At the CHGNet 0.3.0 (machine-learned potential) level, AlBN2 [P3m1, no. 156] (+2.4% uniaxial strain along [0001], other dimensions held) shows a wavenumber of the lowest-lying optical phonon at the Brillouin zone centre (negative if imaginary) of -246.7 1/cm.
According to mBJ, HgZnPI [Pmm2, no. 25] (remark: doubtful) has a hole effective mass (harmonic mean over directions) of 1.154 m_0.
According to r2SCAN, In7AlN6Sb2 [Pm, no. 6] has a volume of 19.4 Å3/atom.
According to PBE+D3(BJ), KLuSn2O6 [P4/mmm] has a formation energy of -1.90 eV atom⁻¹.
According to PBEsol, HfSn2GeO8 [Pm, no. 6] (on the lattice of HfTi2GeO8) has a Debye characteristic temperature from elastic data of 210.6 K.
According to HSE06, GaAl2P3 [P3m1] has a calculated electronic band gap of 2.30 eV.
At the PW91 level, VPb3 [Pm-3n] shows a magnetization M of 0.84 μ_B/atom.
According to PET-OMat-S (machine-learned potential), Tl3PBr6 [Fm-3m, no. 225] (at 1.5 GPa) has a volume of 33.6 Å3/atom.